Calculated properties

Task: estimate the r2SCAN+rVV10 result for Mn₂Rh₂S₅ in P3m1.
Answer: density 5.03 g/cm^3, ΔE vs. competing phases 39 meV per atom and atomization energy per atom 4.58 eV per atom

Q: What does r2SCAN+rVV10 give for InAlNbSe₅ in P1?
A: The density is 5.25 g/cm^3, the ΔE vs. competing phases is 75 meV per atom and the atomization energy per atom is 4.17 eV per atom.

Task: estimate the DFT (r2SCAN) result for NiBe₂ in Pnma.
Answer: density 5.03 g/cm^3, ΔE vs. competing phases 2 meV per atom, atomization energy per atom 4.43 eV per atom and D(EF) 0.28 per eV per atom

Q: What does DFT (r2SCAN) give for V₆Fe₁₂Ga₅Ge in Cmmm?
A: The density is 7.95 g/cm^3, the ΔE vs. competing phases is 82 meV per atom, the atomization energy per atom is 4.37 eV per atom and the D(EF) is 0.52 per eV per atom.